Within r²SCAN ΔSCF on r²SCAN+rVV10 geometries, a surface Co atom (bonded to 7 Si, and to Si of the adsorbate; 0.5 Å below the adsorbate-free surface's top heavy atom; one of 2 alike) beside reacted trisilylamine (split into H7NSi3 (on Co and Si), H (on Co) and H (on Co and Si)) on pristine CoSi2(111) terminated by a complete Si–Co–Si triple layer (coverage 0.91 per nm²) (remark: its lab check passed, but had no case like this; its calibration, in a metal, may not carry over; other products may be lower) is found to have a Co 2p3/2 core-level binding energy (CLBE, Fermi-level reference, aligned to one measured peak) of 778.87 eV. A surface Co atom (bonded to 9 Co, and to S of the adsorbate; 0.1 Å above the adsorbate-free surface's top heavy atom) beside reacted H2S (split into S (on Co) and 2 × H (on Co)) on Co(0001) (clean surface) (coverage 1.19 per nm²) was studied in PBEsol ΔSCF on r²SCAN+rVV10 geometries (remark: its calibration, in a metal, may not carry over; other products may be lower; about the mean of a spin-split line), where its Co 2p3/2 core-level binding energy (CLBE, Fermi-level reference, aligned to one measured peak) equals 778.30 eV.